Relaxed structures from a DFT study of these cases:
- an O vacancy with added S near the interface of orthorhombic Hf0.5Zr0.5O2(100) on amorphous SiO2
- an O vacancy near the interface of orthorhombic Hf0.5Zr0.5O2(100) on amorphous SiO2

They can include metastable forms and reference structures, such as a clean host or a free molecule. Learned potentials proposed many of the starting structures, and made any amorphous part.

A periodic cell (Hf25O173SSi37Zr25, charge +5, net moment 1 μB), relaxed in HSE06:
261
Lattice="11.3069 0 0 0.0483 11.343 0 0 0 25.8547" pbc="T T T"
O 6.771 1.061 0.139
O 2.881 5.996 0.118
O 11.225 10.269 0.083
O 9.342 1.843 0.218
O 4.959 7.676 0.205
O 7.285 8.84 0.238
O 0.384 6.775 0.3
O 2.523 10.97 0.319
O 4.952 4.143 0.379
Zr 9.172 4.078 0.917
Hf 1.148 5.016 0.999
Hf 3.579 9.265 0.989
Zr 2.377 1.784 1.077
Zr 4.669 5.85 1.231
Zr 11.315 8.576 1.174
Zr 6.849 10.69 1.237
Hf 5.968 2.78 1.314
Hf 10.456 0.594 1.421
Hf 8.256 7.381 1.356
O 4.264 1.616 1.737
O 8.808 10.743 1.747
O 10.967 3.684 1.857
O 6.607 6.207 1.851
O 1.882 8.482 1.897
O 7.726 3.324 2.412
O 5.352 10.103 2.401
O 0.937 1.086 2.476
O 2.063 3.359 2.482
O 9.932 7.921 2.538
O 3.209 5.571 2.6
O 8.92 5.597 2.584
O 4.191 7.915 2.631
O 6.509 1.036 2.724
O 11.049 10.226 2.698
O 0.735 6.138 2.907
O 7.525 8.676 2.95
O 5.33 4.037 2.991
O 3.03 10.809 3.019
O 9.822 1.628 3.107
Zr 4.637 0.514 3.578
Zr 0.271 2.848 3.623
Zr 7.088 5.116 3.598
Zr 2.468 7.331 3.574
Zr 9.282 9.691 3.681
Hf 5.686 8.602 3.918
Hf 7.98 1.817 3.991
Hf 3.482 4.082 3.985
Hf 10.324 6.312 3.983
Hf 1.281 10.873 3.976
O 3.567 2.001 4.485
O 10.402 4.258 4.544
O 5.878 6.544 4.472
O 1.314 8.802 4.508
O 8.152 11.113 4.529
O 7.362 3.568 5.049
O 9.63 8.1 5.038
O 5.111 10.357 5.017
O 0.562 1.286 5.071
O 2.816 5.821 5.095
O 1.719 3.562 5.226
O 8.518 5.835 5.21
O 3.99 8.091 5.237
O 6.25 1.3 5.328
O 10.755 10.387 5.288
O 7.024 8.839 5.65
O 4.748 4.277 5.703
O 0.231 6.542 5.705
O 2.509 11.102 5.717
O 9.24 2.037 5.764
Zr 2.371 1.811 6.242
Zr 4.647 6.355 6.218
Zr 0.131 8.638 6.223
Zr 6.925 10.891 6.238
Zr 9.172 4.093 6.252
Hf 8.178 7.444 6.534
Hf 10.425 0.64 6.601
Hf 5.936 2.897 6.604
Hf 1.414 5.15 6.61
Hf 3.696 9.69 6.564
O 6.495 6.277 7.118
O 1.967 8.568 7.134
O 4.2 1.786 7.192
O 10.987 4.021 7.235
O 8.734 10.893 7.2
O 9.947 8 7.628
O 5.456 10.253 7.644
O 0.879 1.181 7.702
O 7.706 3.45 7.709
O 3.2 5.676 7.678
O 8.863 5.709 7.842
O 4.326 7.99 7.836
O 2.062 3.41 7.874
O 11.116 10.245 7.856
O 6.586 1.17 7.963
O 7.59 8.615 8.293
O 3.099 10.861 8.324
O 5.364 4.007 8.384
O 0.82 6.321 8.358
O 9.842 1.807 8.484
Zr 7.055 5.232 8.849
Zr 2.527 7.478 8.804
Zr 9.316 9.752 8.844
Zr 4.785 0.637 8.862
Zr 0.251 2.909 8.91
Hf 3.532 4.097 9.193
Hf 10.243 6.529 9.16
Hf 5.788 8.704 9.186
Hf 1.266 10.948 9.176
Hf 7.97 1.954 9.297
O 5.798 6.629 9.68
O 1.414 8.903 9.759
O 3.674 2.03 9.924
O 10.666 4.516 10.039
O 8.412 11.306 10.039
O 9.602 8.224 10.212
O 2.812 5.839 10.264
O 5.109 10.435 10.257
O 0.593 1.324 10.408
O 1.772 3.539 10.443
O 7.415 3.727 10.381
O 8.541 5.975 10.402
O 10.816 10.399 10.415
O 3.957 8.152 10.472
O 6.274 1.438 10.586
O 7.001 8.961 10.922
O 2.499 11.108 10.944
O 4.724 4.303 11.023
O 0.123 6.815 10.972
O 9.223 2.267 11.203
Zr 4.621 6.346 11.339
Zr 2.383 1.755 11.403
Hf 1.125 5.213 11.415
Zr 9.125 4.32 11.545
Zr 0.257 8.786 11.51
Hf 9.862 0.414 11.604
Zr 6.769 10.953 11.637
Hf 8.266 7.602 11.829
Hf 3.602 9.65 11.773
Hf 6.082 3.047 12.027
O 6.514 6.282 12.114
O 1.943 8.951 12.494
O 11.026 4.057 12.574
O 8.425 11.02 12.605
O 9.881 8.477 12.811
O 3.525 1.106 12.964
O 8.915 5.866 13.015
O 1.866 6.13 13.01
O 6.171 1.235 13.071
O 4.593 7.419 13.138
O 5.057 10.406 13.056
O 10.919 10.714 13.119
O 2.036 3.306 13.199
O 7.64 3.816 13.177
O 4.734 3.401 13.464
Si 6.133 7.092 13.55
O 7.223 8.243 13.488
Si 4.858 0.574 13.746
Si 0.508 3.577 13.902
Si 10.171 9.553 14.027
Si 7.951 5.146 14.159
Si 3.384 3.546 14.268
O 11.251 2.211 14.502
Si 1.937 5.865 14.61
O 6.582 5.929 14.601
S 2.306 10.908 14.629
O 0.106 8.838 14.818
O 0.718 4.808 14.895
O 3.297 5.041 14.859
O 8.997 9.712 15.112
O 2.624 9.538 15.209
O 4.774 0.709 15.367
O 2.973 2.474 15.408
O 8.818 4.973 15.494
O 1.866 7.091 15.646
Si 1.318 8.568 15.798
Si 11.027 1.738 16.068
O 0.206 0.177 16.151
O 9.461 1.756 16.393
Si 4.154 1.895 16.368
O 9.329 7.439 16.401
O 5.136 3.164 16.525
Si 8.841 8.989 16.587
Si 9.347 5.857 16.783
O 0.511 2.782 17.009
O 10.779 5.224 17.175
O 1.103 9.262 17.215
O 7.377 9.102 17.286
O 7.51 3.079 17.419
Si 11.349 10.498 17.434
O 9.9 9.81 17.507
O 3.633 1.427 17.823
Si 8.771 2.191 17.808
Si 6.046 3.578 17.811
Si 11.13 3.88 18.023
O 8.512 5.634 18.109
O 6.015 5.145 18.198
O 8.377 0.86 18.596
O 9.832 3.108 18.61
O 0.248 0.141 18.67
Si 6.821 8.937 18.838
O 5.525 2.69 19.047
Si 7.234 5.857 19.039
O 0.781 4.291 19.228
O 5.232 9.082 19.175
Si 4.17 1.869 19.33
O 7.145 7.431 19.279
O 1.112 6.924 19.619
O 7.571 10.026 19.758
Si 8.324 0.053 19.991
O 0.451 9.412 20.039
O 4.529 0.557 20.165
Si 0.046 10.945 20.188
O 3.209 2.749 20.3
Si 1.15 5.444 20.277
O 7.429 5.106 20.445
O 2.93 8.705 20.434
Si 1.397 8.23 20.538
Si 4.524 8.816 20.628
O 9.822 11.06 20.581
O 2.663 5.235 20.782
O 7.679 1.031 21.072
O 0.888 0.449 21.205
O 5.053 4.361 21.21
Si 3.515 3.998 21.316
O 5.111 7.489 21.346
O 0.218 5.432 21.612
Si 4.577 0.206 21.747
Si 6.546 4.65 21.716
O 4.864 9.967 21.725
O 0.905 7.919 22.051
O 7.148 3.3 22.335
Si 7.129 1.7 22.399
O 3.19 0.574 22.469
Si 1.601 0.658 22.606
O 5.651 1.071 22.589
O 6.455 5.815 22.833
Si 0.409 6.555 22.772
O 3.182 3.757 22.902
Si 5.437 7.067 22.868
O 1.266 2.109 23.26
O 8.054 1.375 23.708
O 4.079 6.723 23.66
O 10.376 6.65 23.661
O 6.169 8.261 23.713
O 1.205 10.888 23.699
O 1.598 6.22 23.811
Si 2.408 2.943 24.03
Si 2.796 6.947 24.625
O 3.431 1.95 24.924
Si 7.957 1.88 25.214
O 2.631 8.467 25.175
Si 5.91 8.691 25.217
Si 10.235 6.402 25.257
Si 1.157 11.085 25.276
O 1.986 3.509 25.532
O 7.494 3.38 25.631
O 10.771 4.768 25.563
O 5.239 10.112 25.632
O 0.644 1.217 25.814
O 8.705 5.85 25.835
O 9.723 7.954 25.839

A periodic cell (Hf25O173SSi37Zr25, charge +6), relaxed in HSE06:
261
Lattice="11.3069 0 0 0.0483 11.343 0 0 0 25.8547" pbc="T T T"
O 6.742 1.075 0.142
O 2.822 6.034 0.109
O 11.184 10.284 0.056
O 9.31 1.877 0.245
O 4.932 7.693 0.199
O 7.256 8.861 0.239
O 0.323 6.788 0.26
O 4.885 4.133 0.385
O 2.448 10.957 0.362
Zr 2.432 1.854 0.902
Zr 9.114 4.109 0.891
Hf 1.072 4.986 0.889
Hf 3.558 9.318 0.994
Zr 4.637 5.87 1.192
Zr 11.293 8.595 1.151
Zr 6.842 10.708 1.232
Hf 5.934 2.788 1.313
Hf 10.466 0.619 1.414
Hf 8.22 7.409 1.365
O 4.253 1.631 1.77
O 10.909 3.732 1.835
O 6.568 6.221 1.845
O 8.798 10.763 1.753
O 1.859 8.483 1.864
O 7.706 3.346 2.395
O 2.04 3.434 2.427
O 5.344 10.138 2.395
O 0.941 1.121 2.467
O 9.913 7.949 2.529
O 3.261 5.626 2.62
O 8.889 5.629 2.577
O 4.171 7.972 2.628
O 6.509 1.052 2.724
O 11.047 10.247 2.684
O 0.728 6.179 2.908
O 5.324 4.021 3.004
O 7.505 8.706 2.954
O 3.032 10.781 3.044
O 9.818 1.653 3.109
Zr 2.438 7.356 3.535
Zr 4.615 0.542 3.555
Zr 0.286 2.872 3.561
Zr 7.06 5.132 3.577
Zr 9.276 9.72 3.659
Hf 3.456 4.107 3.946
Hf 5.66 8.633 3.902
Hf 1.271 10.92 3.95
Hf 7.977 1.841 3.968
Hf 10.32 6.33 3.953
O 3.544 2.019 4.491
O 10.394 4.277 4.533
O 5.873 6.576 4.463
O 1.296 8.83 4.493
O 8.147 11.14 4.533
O 7.361 3.59 5.037
O 9.622 8.125 5.025
O 5.107 10.387 5.025
O 0.548 1.328 5.08
O 2.798 5.85 5.083
O 1.709 3.592 5.208
O 8.5 5.861 5.204
O 3.987 8.121 5.239
O 6.228 1.332 5.323
O 10.744 10.419 5.278
O 4.735 4.305 5.687
O 0.209 6.563 5.708
O 7.011 8.87 5.659
O 2.491 11.132 5.726
O 9.216 2.056 5.783
Zr 2.365 1.843 6.214
Zr 9.17 4.124 6.212
Zr 4.64 6.38 6.175
Zr 0.134 8.658 6.184
Zr 6.915 10.919 6.213
Hf 8.168 7.466 6.502
Hf 3.701 9.722 6.543
Hf 10.417 0.662 6.578
Hf 5.926 2.934 6.572
Hf 1.418 5.178 6.576
O 6.475 6.313 7.107
O 1.972 8.592 7.11
O 4.182 1.838 7.226
O 10.979 4.046 7.237
O 8.717 10.908 7.202
O 3.209 5.707 7.646
O 9.933 8.029 7.614
O 0.877 1.206 7.725
O 7.693 3.506 7.687
O 5.468 10.289 7.674
O 8.848 5.745 7.845
O 2.065 3.448 7.871
O 4.341 8.047 7.852
O 11.093 10.264 7.857
O 6.57 1.219 7.957
O 7.579 8.615 8.324
O 3.112 10.884 8.316
O 5.372 4.049 8.385
O 0.828 6.344 8.353
O 9.847 1.824 8.511
Zr 4.782 0.658 8.847
Zr 7.007 5.326 8.842
Zr 2.566 7.498 8.758
Zr 9.289 9.742 8.803
Zr 0.249 2.952 8.879
Hf 10.251 6.545 9.11
Hf 1.268 10.963 9.123
Hf 7.938 2.075 9.221
Hf 3.555 4.132 9.171
Hf 5.771 8.753 9.232
O 5.755 6.697 9.712
O 1.413 8.899 9.694
O 8.412 0.036 9.996
O 3.759 2.063 10.02
O 10.68 4.551 10.016
O 2.84 5.875 10.183
O 9.665 8.249 10.217
O 5.149 10.518 10.336
O 1.81 3.533 10.431
O 7.38 3.82 10.351
O 8.544 6.051 10.405
O 0.556 1.389 10.503
O 10.894 10.421 10.472
O 6.379 1.478 10.607
O 3.952 8.254 10.567
O 2.473 11.149 10.841
O 7.1 9.055 10.937
O 0.126 6.787 10.991
O 9.213 2.418 11.1
O 4.734 4.396 11.06
Hf 9.851 0.594 11.321
Hf 1.194 5.208 11.33
Zr 2.412 1.737 11.427
Zr 4.541 6.428 11.436
Zr 0.312 8.73 11.386
Zr 9.111 4.42 11.506
Zr 6.868 11.006 11.701
Hf 8.285 7.662 11.823
Hf 3.618 9.832 11.846
Hf 6.048 3.05 11.957
O 6.509 6.434 12.106
O 1.896 9.08 12.483
O 11.048 4.231 12.563
O 8.639 11.203 12.585
O 2.322 6.101 12.772
O 9.932 8.671 12.813
O 3.45 0.673 12.934
O 8.908 5.908 13.047
O 6.131 1.209 13.068
O 7.575 3.86 13.109
O 5.234 10.305 13.104
O 4.554 3.124 13.324
O 1.975 3.288 13.269
O 4.625 7.458 13.274
O 7.321 8.292 13.539
Si 6.184 7.173 13.583
Si 4.86 0.457 13.763
Si 0.512 3.841 13.918
O 11.104 10.697 13.857
Si 7.922 5.134 14.135
Si 3.356 3.472 14.28
Si 10.16 9.286 14.274
Si 2.284 6.012 14.405
S 1.12 11.248 14.488
O 11.124 2.594 14.632
O 6.605 5.966 14.603
O 0.892 5.176 14.732
O 3.452 4.987 14.825
O 1.981 10.069 14.943
O 11.307 8.398 14.989
O 2.362 7.38 15.27
O 4.722 0.619 15.37
O 9.04 9.608 15.353
O 2.96 2.438 15.453
O 8.753 4.778 15.469
Si 1.435 8.61 15.648
O 0.583 0.418 15.852
Si 11.106 1.901 16.103
O 9.134 7.201 16.334
Si 4.153 1.803 16.377
O 9.616 1.541 16.503
O 5.198 3.031 16.511
Si 8.828 8.736 16.735
Si 9.278 5.644 16.763
O 10.744 5.049 17.111
O 0.619 2.757 17.159
O 1.329 9.019 17.201
O 7.579 2.882 17.423
O 7.398 9.034 17.403
O 10.036 9.19 17.742
O 3.636 1.374 17.846
Si 6.113 3.423 17.799
Si 8.829 2.006 17.868
Si 11.116 3.822 18.117
Si 0.186 9.672 18.122
O 6.09 4.994 18.179
O 8.567 5.467 18.169
O 0.217 11.261 18.523
O 8.427 0.67 18.644
O 9.865 2.955 18.678
Si 6.824 8.818 18.936
O 5.584 2.571 19.051
Si 7.262 5.716 19.068
O 5.237 8.979 19.228
Si 4.208 1.788 19.349
O 0.716 4.294 19.319
O 7.157 7.294 19.288
O 1.235 6.876 19.644
O 0.529 9.355 19.762
O 7.589 9.88 19.884
O 4.576 0.456 20.15
Si 0.058 11.016 20.148
Si 8.378 11.262 20.07
O 3.265 2.672 20.335
Si 1.164 5.406 20.37
O 7.465 5.013 20.488
O 2.937 8.751 20.526
Si 1.458 8.176 20.558
O 9.869 10.902 20.603
Si 4.558 8.762 20.699
O 2.641 5.122 20.89
O 0.956 0.395 21.148
O 7.762 0.948 21.13
O 5.075 4.324 21.183
Si 3.557 3.904 21.391
O 5.081 7.407 21.386
O 0.164 5.53 21.629
Si 4.614 0.137 21.745
Si 6.55 4.588 21.75
O 4.97 9.907 21.757
O 0.716 8.057 21.967
O 3.192 0.428 22.385
Si 7.151 1.641 22.434
O 7.158 3.237 22.354
Si 1.644 0.66 22.607
O 5.668 1.028 22.571
Si 0.32 6.672 22.777
O 6.454 5.755 22.862
Si 5.434 7.006 22.918
O 3.315 3.672 22.978
O 1.327 2.141 23.147
O 8.064 1.327 23.743
O 1.569 6.402 23.736
O 4.073 6.679 23.698
O 10.292 6.737 23.651
O 6.166 8.22 23.726
O 1.168 10.916 23.682
Si 2.468 2.867 24.094
Si 2.78 6.999 24.632
O 3.275 1.753 24.929
Si 7.938 1.886 25.231
Si 10.153 6.444 25.248
O 2.64 8.523 25.151
Si 5.886 8.704 25.218
Si 1.126 11.11 25.268
O 1.852 3.599 25.458
O 10.668 4.801 25.499
O 7.453 3.391 25.602
O 5.218 10.128 25.617
O 0.591 1.237 25.795
O 8.624 5.896 25.823
O 9.67 7.99 25.842

A periodic cell (Hf25O173SSi37Zr25, charge +6), relaxed in HSE06:
261
Lattice="11.3069 0 0 0.0483 11.343 0 0 0 25.8547" pbc="T T T"
O 2.816 5.975 0.099
O 11.189 10.222 0.055
O 6.738 0.995 0.19
O 4.933 7.639 0.201
O 9.3 1.798 0.274
O 0.31 6.706 0.271
O 7.251 8.793 0.258
O 4.862 4.04 0.444
O 2.442 10.892 0.362
Zr 2.44 1.774 0.89
Zr 9.117 4.027 0.897
Hf 1.068 4.903 0.882
Hf 3.535 9.241 0.989
Zr 11.279 8.52 1.135
Zr 4.619 5.814 1.172
Zr 6.832 10.625 1.265
Hf 10.466 0.532 1.422
Hf 5.928 2.697 1.352
Hf 8.212 7.315 1.352
O 4.249 1.524 1.802
O 10.912 3.64 1.849
O 8.794 10.672 1.778
O 6.558 6.114 1.856
O 1.838 8.401 1.882
O 7.712 3.244 2.432
O 2.042 3.329 2.445
O 5.335 10.046 2.433
O 0.931 1.015 2.493
O 9.905 7.848 2.519
O 3.279 5.524 2.625
O 8.889 5.526 2.565
O 4.16 7.871 2.616
O 11.032 10.149 2.706
O 6.507 0.949 2.772
O 0.731 6.07 2.92
O 7.493 8.606 2.959
O 9.812 1.551 3.136
O 5.333 3.872 3.07
O 3.013 10.672 3.081
Zr 2.427 7.26 3.529
Zr 4.596 0.439 3.573
Zr 0.282 2.76 3.567
Zr 7.058 5.016 3.577
Zr 9.258 9.609 3.656
Hf 3.45 3.987 3.941
Hf 10.313 6.215 3.94
Hf 5.638 8.527 3.902
Hf 7.977 1.73 3.999
Hf 1.249 10.809 3.972
O 3.521 1.896 4.529
O 5.854 6.465 4.468
O 1.269 8.716 4.517
O 10.382 4.159 4.553
O 8.152 11.026 4.583
O 9.612 8.002 5.011
O 0.525 1.209 5.12
O 7.349 3.468 5.08
O 2.787 5.73 5.076
O 5.084 10.278 5.057
O 1.69 3.473 5.207
O 8.483 5.73 5.171
O 3.952 8.015 5.227
O 10.715 10.299 5.341
O 6.222 1.209 5.374
O 6.996 8.758 5.643
O 4.71 4.166 5.724
O 0.187 6.443 5.72
O 9.205 1.923 5.841
O 2.461 11.013 5.768
Zr 2.329 1.725 6.229
Zr 9.15 3.994 6.217
Zr 4.622 6.252 6.158
Zr 0.098 8.532 6.208
Zr 6.893 10.793 6.22
Hf 8.16 7.332 6.458
Hf 3.671 9.608 6.544
Hf 10.395 0.518 6.643
Hf 5.916 2.808 6.61
Hf 1.41 5.051 6.553
O 6.461 6.145 7.093
O 1.938 8.494 7.138
O 4.171 1.679 7.259
O 10.962 3.926 7.256
O 8.651 10.805 7.321
O 3.185 5.584 7.635
O 9.89 7.918 7.604
O 5.444 10.16 7.705
O 0.843 1.071 7.767
O 7.682 3.363 7.753
O 8.845 5.601 7.79
O 4.326 7.899 7.797
O 2.046 3.318 7.858
O 11.02 10.161 7.977
O 6.55 1.093 8.06
O 7.542 8.4 8.223
O 0.825 6.221 8.336
O 5.353 3.909 8.412
O 3.09 10.725 8.395
O 9.794 1.718 8.64
Zr 2.542 7.375 8.741
Zr 7.011 5.169 8.808
Zr 4.727 0.554 8.888
Zr 0.214 2.836 8.885
Zr 9.146 9.615 8.89
Hf 10.261 6.364 9.048
Hf 3.523 3.983 9.15
Hf 5.754 8.591 9.13
Hf 1.229 10.818 9.206
Hf 7.893 1.933 9.357
O 5.719 6.543 9.674
O 1.404 8.775 9.751
O 3.665 1.953 9.967
O 10.607 4.396 10.021
O 9.739 8.067 10.129
O 2.833 5.725 10.155
O 8.493 5.934 10.339
O 8.447 0.024 10.371
O 1.752 3.414 10.444
O 7.367 3.692 10.44
O 5.191 10.291 10.421
O 0.524 1.249 10.493
O 3.905 8.089 10.459
O 7.388 9.145 10.532
O 10.877 10.301 10.593
O 6.241 1.335 10.675
O 0.11 6.611 10.987
O 2.559 11.04 10.995
O 4.715 4.273 11.085
O 9.174 2.338 11.405
Hf 1.234 5.091 11.386
Zr 4.507 6.295 11.379
Zr 0.253 8.566 11.419
Hf 10.071 0.591 11.514
Zr 2.38 1.637 11.459
Zr 9.117 4.367 11.568
Hf 8.301 7.622 11.59
Zr 6.706 10.837 11.637
Hf 3.572 9.499 11.898
O 6.453 6.623 12.041
Hf 6.074 3.052 12.105
O 1.825 8.919 12.527
O 11.032 4.204 12.599
O 2.4 6.183 12.677
O 9.785 8.562 12.675
O 3.578 1.29 13.03
O 8.902 6.052 12.954
O 7.08 8.84 12.991
O 4.553 7.792 13.059
O 4.958 10.507 13.094
O 6.268 1.21 13.16
O 7.507 4.104 13.196
O 9.458 11.037 13.166
O 0.832 0.543 13.296
O 2.048 3.569 13.321
Si 6.134 7.585 13.371
O 4.796 3.563 13.573
Si 4.87 0.657 13.809
Si 9.688 9.618 13.927
Si 0.537 3.971 13.975
Si 7.892 5.461 14.125
Si 2.179 6.248 14.313
Si 3.443 3.8 14.356
S 1.61 0.483 14.539
O 6.711 6.558 14.499
O 11.188 9.376 14.54
O 0.791 5.42 14.631
O 11.197 2.737 14.732
O 2.218 10.418 14.711
O 3.377 5.339 14.881
O 2.042 7.703 14.98
O 8.633 9.381 15.097
Si 1.283 9.068 15.236
O 4.716 0.847 15.407
O 3.035 2.788 15.535
O 8.682 5.182 15.491
O 0.334 0.422 15.888
Si 11.046 2.009 16.168
Si 4.198 2.058 16.424
O 9.534 1.751 16.539
O 5.26 3.26 16.585
O 9.534 7.447 16.565
Si 8.844 8.913 16.648
Si 9.368 5.854 16.841
O 1.18 9.44 16.796
O 10.744 5.044 17.095
O 0.629 2.781 17.224
O 9.943 9.977 17.231
Si 0.113 10.554 17.266
O 7.451 8.999 17.442
O 7.614 3.165 17.505
O 3.66 1.56 17.855
Si 8.797 2.205 17.945
Si 6.134 3.635 17.904
Si 11.156 3.882 18.168
O 8.606 5.666 18.213
O 6.112 5.197 18.306
O 0.317 0.196 18.484
O 8.309 0.867 18.644
O 9.891 3.066 18.769
Si 6.86 8.877 18.981
O 5.606 2.709 19.101
Si 7.337 5.856 19.181
O 5.256 8.95 19.213
O 0.824 4.36 19.302
Si 4.239 1.893 19.376
O 7.278 7.418 19.495
O 1.27 6.924 19.645
O 0.621 9.445 19.763
O 7.538 10.04 19.852
Si 8.357 0.029 20.028
Si 0.142 10.951 20.033
O 4.604 0.522 20.108
O 3.292 2.732 20.386
Si 1.227 5.477 20.372
O 9.906 10.954 20.377
O 7.526 5.041 20.546
Si 1.428 8.276 20.517
O 2.964 8.736 20.581
Si 4.565 8.756 20.688
O 2.687 5.183 20.951
O 0.9 0.425 21.128
O 7.865 1.006 21.176
O 5.114 4.357 21.261
Si 3.586 3.955 21.446
O 5.112 7.41 21.393
O 0.184 5.526 21.606
Si 4.624 0.152 21.695
O 5.02 9.932 21.702
Si 6.6 4.609 21.803
O 0.721 8.052 21.962
O 3.192 0.406 22.337
Si 7.168 1.655 22.446
O 7.195 3.256 22.419
Si 1.631 0.628 22.549
O 5.674 1.057 22.523
Si 0.328 6.673 22.744
O 6.496 5.782 22.911
Si 5.445 7.008 22.917
O 3.33 3.675 23.027
O 1.351 2.099 23.158
O 10.303 6.677 23.647
O 1.557 6.369 23.735
O 4.086 6.655 23.704
O 6.15 8.238 23.729
O 1.186 10.889 23.665
O 8.033 1.281 23.776
Si 2.486 2.814 24.095
Si 2.774 6.945 24.614
O 3.3 1.705 24.942
Si 10.153 6.365 25.23
O 2.627 8.461 25.17
Si 5.881 8.666 25.23
Si 1.126 11.056 25.246
Si 7.921 1.813 25.264
O 1.858 3.525 25.476
O 10.665 4.716 25.507
O 7.435 3.315 25.652
O 5.212 10.079 25.666
O 0.589 1.172 25.813
O 8.624 5.812 25.817
O 9.659 7.912 25.837
